Calculated properties

Ti$_{4}$Mo$_{2}$Fe$_{7}$ (R$\bar{3}$m, No. 166) by r2SCAN → shear modulus 87 GPa, Young's modulus 221 GPa
MgTi3O6 (R3) by r2SCAN → shear modulus 79 GPa, Young's modulus 209 GPa
NiMnO$_{3}$ (Pnnm, No. 58) by r2SCAN+U → largest atomic moment 2.69 μB, magnetisation 0.00 T, lead of parallel spins over the best other order -51 meV per magnetic atom; vs expt.: NiMnO3 (R-3): ordered moment 2.2 μB (for Mn, neutron diffraction); NiMnO3 (ilmenite, R-3): saturation magnetisation 0.126 T (298 K)
Fe$_{3}$In$_{2}$GaO$_{9}$ (P6$_{3}$/mcm, No. 193) by r2SCAN+U → magnetisation with spins free to turn 0.00 T, net moment per magnetic atom with spins free to turn 0.00 μB
NaSrSb (F-43m) by the relaxation of a second structure type (r2SCAN) → calculated change of the functional's gap to the ZrBeSi-type form -1.37 eV, change of volume to the ZrBeSi-type form -15.6 %
LaZrO$_{2}$ (Fd$\bar{3}$m, No. 227) by r2SCAN → volume 14.2 Å³/atom
Fe$_{4}$Ge$_{3}$O$_{12}$ (P1, No. 1) by r2SCAN+U → energy of formation -1.65 eV/atom
PrZrCl$_{7}$ (P$\bar{1}$, No. 2) by r2SCAN+rVV10 → energy of formation -2.41 eV/atom
Ba$_{3}$RuP$_{3}$ (C2/m, No. 12) by r2SCAN → density 4.64 g/cm³, energy above competing phases 327 meV/atom, cohesive energy 4.10 eV/atom, states at Fermi level 0.66 per eV per atom
Ti$_{2}$WO$_{7}$ (P1, No. 1) by r2SCAN+rVV10 (remark: the magnetic order is undecided) → largest atomic moment 0.09 μB, magnetisation 0.00 T, size of the spin polarisation at Fermi level 67 %, lead of parallel spins over the best other order 2 meV per magnetic atom
BiNbO$_{4}$ (R3, No. 146) by SCAN → density 5.10 g/cm³; vs expt.: BiNbO4 (phase not stated): density 7.297 g/cm³ (from XRD lattice parameters)
theta-CuGa$_{2}$ by r2SCAN → density 7.40 g/cm³, energy above competing phases 20 meV/atom, cohesive energy 3.27 eV/atom, states at Fermi level 0.23 per eV per atom
Ba$_{2}$SmMgN$_{3}$ (P4/mmm, No. 123) by r2SCAN (remark: 4f moments left out) → net moment 0.00 μB/atom
WCoBe (Cmcm) by r2SCAN → largest atomic moment 1.58 μB, magnetisation 0.62 T, size of the spin polarisation at Fermi level 38 %, lead of parallel spins over the best other order 29 meV per magnetic atom
LaCuZrN2 (Pm) by r2SCAN → density 7.47 g/cm³, energy above competing phases 61 meV/atom, cohesive energy 5.96 eV/atom, states at Fermi level 0.24 per eV per atom
Mn$_{3}$SiO$_{8}$ (P$\bar{3}$m1, No. 164) by r2SCAN → volume 8.8 Å³/atom
AlB2-type MgB$_{2}$ by r2SCAN → net moment 0.00 μB/atom
HgSn$_{2}$As$_{2}$ (P$\bar{3}$m1, No. 164), (01$\bar{1}$1) face by r2SCAN+rVV10 → surface energy 0.44 J/m2
ordered Sr$_{0.5}$Ca$_{0.5}$AuAs (Pmma, No. 51) by r2SCAN+rVV10 → net moment 0.00 μB/atom
MoSi$_{2}$As$_{4}$ (P6$_{3}$/mmc, No. 194) by r2SCAN+rVV10 → energy of formation -0.16 eV/atom
SrCaSi (Pnma, No. 62) by HSE06 → calculated least direct gap 0.86 eV, calculated band gap with spin-orbit coupling 0.85 eV
La$_{2}$NiO$_{5}$ (P2$_{1}$, No. 4) by r2SCAN+U (remark: the magnetic order is undecided) → largest atomic moment 1.26 μB, magnetisation 0.00 T, size of the spin polarisation at Fermi level 0.00 %, lead of parallel spins over the best other order -3 meV per magnetic atom
Li$_{6}$SbH$_{2}$I (Fm$\bar{3}$m, No. 225) by r2SCAN+rVV10 → density 3.24 g/cm³, energy above competing phases 60 meV/atom, cohesive energy 2.56 eV/atom
NiAlO$_{2}$ (P2$_{1}$/m, No. 11) by r2SCAN+U → net moment 0.00 μB/atom
K$_{3}$TiMn$_{2}$P$_{3}$S (Cm, No. 8) by r2SCAN+rVV10 → net moment 0.00 μB/atom
Mn$_{4}$Ni$_{7}$Zn (P4/mmm, No. 123) by r2SCAN → shear modulus 91 GPa, Young's modulus 231 GPa
L21 Co$_{2}$TiGe, (110) face by r2SCAN → surface energy 2.20 J/m2
Li$_{5}$AlSe$_{4}$ (P$\bar{4}$2m, No. 111) by r2SCAN → shear modulus 25 GPa, Young's modulus 61 GPa
TiW$_{3}$Mn$_{4}$ (Im$\bar{3}$m, No. 229) by r2SCAN → shear modulus 131 GPa, Young's modulus 340 GPa
MgRu (I4122) by r2SCAN → density 6.00 g/cm³, energy above competing phases 154 meV/atom, cohesive energy 3.96 eV/atom, states at Fermi level 0.80 per eV per atom
Cu$_{2}$Mn(PO$_{4}$)$_{2}$ (P1, No. 1) by r2SCAN+U → largest atomic moment 4.23 μB, magnetisation 0.00 T, lead of parallel spins over the best other order -12 meV per magnetic atom
InMoO$_{3}$ (R32, No. 155), start: HSE06 by DFT (HSE06) → band gap of the HSE06 run from which G0W0 starts 1.86 eV